DFT results

Within HSE06, PtPdIn [C2/m] is found to have a lowest optical phonon at the zone centre (negative if imaginary) of 71.21 cm⁻¹.
Ag2PbSnCl6 [R3, No. 146] was studied in r2SCAN, where its lowest optical phonon at the zone centre (negative if imaginary) equals 35.94 cm⁻¹, its mean electronic relative permittivity equals 4.026, its long-wavelength refractive index (mean over directions) equals 2.006 and its birefringence (extraordinary less ordinary index) equals -0.056.